| formula | system | functional | remark | piezoelectric constant e33 [C/m²] | piezoelectric constant e31 [C/m²] | piezoelectric constant e15 [C/m²] | piezoelectric constant e31,f of a clamped film [C/m²] |
|---|---|---|---|---|---|---|---|
| wurtzite AlN with 8.33% Gd on the cation sublattice | (0001)-oriented film at -3% biaxial strain, single Al44Gd4N48 special quasirandom structure, monodomain | DFT-r2SCAN | not checked against measurements | 1.00 | -0.74 | -0.57 | -1.04 |